DFT results

compound	symmetry	case	functional	calculated band gap [eV]	measured
RhGe4	P3_121	-	HSE06	0.0	band gap = 0 eV (hexagonal, a metal, no gap)
Ti2RhSi2	P4/mbm	(100) surface, 12.2 Å film	HSE06	0.0	-